Computed values

SrTiO3(100) [Pm-3m] covered by FePd(001) [P4/mmm] was studied in r2SCAN+rVV10, where its shortest distance across equals 1.93 Å and its interface dipole equals -0.111 eV.
Within r2SCAN+rVV10, LiCl(100) [Fm-3m] covered by TmTl(110) [Pm-3m] is found to have a shortest distance across of 2.77 Å and an interface dipole of 1.49 eV.
Within r2SCAN+rVV10, Im-3m Nb(110) on Fm-3m CaO(100), fit 2 is found to have a shortest distance across of 2.17 Å and an interface dipole of 3.59 eV.
Zn2SnO4(100) [Imma] [spinel (110)] covered by BaAu2P4(001) [Fddd] was studied in r2SCAN+rVV10, where its shortest distance across equals 1.67 Å.
P4/mmm Ba2Nb5O9(001) on Fm-3m GeTe(100) was studied in r2SCAN+rVV10, where its shortest distance across equals 3.61 Å and its interface dipole equals -1.87 eV.
ZnSiN2(010) [Pna21] covered by Ti5Si3(10-10) [P63/mcm] was studied in r2SCAN+rVV10, where its shortest distance across equals 2.03 Å and its interface dipole equals -0.610 eV.
Ge(111) [Fd-3m] covered by Cu(111) [Fm-3m], lattice match 2 was studied in r2SCAN+rVV10, where its shortest distance across equals 2.37 Å and its interface dipole equals -0.439 eV.
MgBr2(0001) [P-3m1] covered by Ru4Si3(001) [Pnma] was studied in r2SCAN+rVV10, where its shortest distance across equals 3.21 Å and its interface dipole equals 0.742 eV.